Calculated properties

K4Cu4SeS3 (Imm2), -2.4% biaxial strain in the (010) plane
functional: DFT-PBEsol
elastic strain energy: 13.30 meV per atom
avg. in-plane stress (+ = tension): -4.337 GPa

Hg$_2$Cd$_3$S$_4$Se (R3m, no. 160), (0001) plane strained biaxially by +1%
functional: PET-OMat-S (machine-learned potential)
elastic strain energy: 1.496 meV per atom
avg. in-plane stress (+ = tension): 0.866 GPa

zinc-blende SiGe (F-43m), +2.4% biaxial strain in the (110) plane
functional: DFT-r2SCAN
elastic strain energy: 14.38 meV per atom
avg. in-plane stress (+ = tension): 4.445 GPa

MgCdPt$_2$In$_2$ (P$\bar{4}$m2, no. 115), (001) plane strained biaxially by -1%
functional: DFT-HSE06
remark: doubtful
elastic strain energy: 0.920 meV per atom